First-principles data

| crystal | space group | case | theory | remark | result |
|---|---|---|---|---|---|
| Ba2 Br1 Cl3 H2 | Pm | - | r2SCAN | - | mean nearest-neighbour distance of Br 3.210 Å; mean nearest-neighbour distance of Cl 2.922 Å |
| wolframite-type nickel tungsten oxide(010) slab | - | 5.6 Å film | HSE06 | not the ground state | surface energy γ 0.83 J/m² |